Calculated properties

Calculations on trigonal RbCrVCl$_6$ (P$\bar{3}$1m) with DFT-r2SCAN yield a net spin moment of 0.67 Bohr magnetons per atom.